Crystal	Theory	Remark	Result
NdMg2(110) [Fd-3m]/BP(110) [F-43m] junction	r2SCAN+rVV10	this method failed a lab check: work of separation	work of separation 2.49 J/m²
LiBr(110) [Fm-3m]/Y2O3(110) [Ia-3] junction	r2SCAN+rVV10	-	work of separation 1.19 J/m²; shortest film–substrate distance 1.86 angstrom; interfacial dipole 2.88 eV
CuBS2(103) [I-42d]/BN(0001) [P63/mmc] junction	r2SCAN+rVV10	-	work of separation 0.316 J/m²; shortest film–substrate distance 3.12 angstrom; interfacial dipole 0.405 eV
Ni3C(10-14) [R-3c]/Li3Sb(100) [Fm-3m] junction, coincidence cell 3	r2SCAN+rVV10	this method failed a lab check: work of separation	work of separation 2.15 J/m²